Simulation summary

Task: estimate the hybrid DFT (HSE06) result for TiRuP [P-62m] (remark: not checked against measurements; the lattice has imaginary phonons at 295 K in one or more functionals).
Answer: areal ballistic conductance for transport normal to the (0001) plane 0.454 ×10¹⁵ S/m², areal ballistic conductance for transport normal to the (10-10) plane 0.293 ×10¹⁵ S/m², areal ballistic conductance for transport normal to the (11-20) plane 0.286 ×10¹⁵ S/m², areal ballistic conductance for transport normal to the (10-11) plane 0.429 ×10¹⁵ S/m² and orientation-averaged ballistic conductance per unit area 0.368 ×10¹⁵ S/m²